Compound & Theory & Work of separation [J/m²] & Shortest distance across [Å] & Interface dipole [eV] \\
\hline
scandium(III) sulfide (001) [Fddd] on top of barium orthotitanate (10$\bar{1}$) [P2$_1$/c] & r2SCAN+rVV10 & 1.37 & 1.99 & 1.54 \\
R-3c Fe2O3(01-12) on P63/mmc MoS2(0001) & r2SCAN+rVV10 & 0.46 & 2.89 & 0.28 \\